Computed values

crystal	case	functional	remark	BE(Rh 3d5/2) relative to the Fermi edge with single-line experimental calibration [eV]	rhodium 3d5/2 core-electron binding energy shift (ΔCEBE) from the same level in the substrate [eV]
uncovered (111) face of rhodium	surface Rh atom (bonded to H and 9 Rh; level with the adsorbate-free surface's top heavy atom; one of 6 alike) beside reacted SiH3Cl (split into ClSi (on Rh) and 3 × H (on Rh)), adsorption density 1.01 nm⁻²	PBEsol ΔSCF on r2SCAN+rVV10 geometries	its lab check passed, but had no case like this; other products may be lower	306.82	-0.40